First-principles data

Task: estimate the HSE06+D3 result for SiH3Cl [Cmc2_1].
Answer: magnetic moment 0.0 μB per atom

Task: estimate the HSE result for AlLuO3 [P6_3/mmc].
Answer: magnetic moment 0.0 μB per atom

Task: estimate the r²SCAN result for Mn2CuPSe [P-6m2].
Answer: magnetic moment 0.0 μB per atom

Q: What does r²SCAN give for OsRuV6 [Pm-3]?
A: The magnetic moment is 0.0 μB per atom.